BEEF-vdW gives a PdIn2(010) slab (Fddd) (slab thickness = 7.4 Å) a computed band-gap energy of 0.00 eV.
DFT-HSE06 predicts that the (010) surface of RhPd5 (Cmmm) (17.4 Å film) has a computed band-gap energy of 0.00 eV.